The (010) surface of alpha-Rb2Te (Pnma) (11.0 Å film) was studied in r2SCAN+D3(BJ)-ATM, where its electron affinity equals 1.34 eV. In experiments on Rb2Te (phase not stated), the electron affinity is 0.5 eV.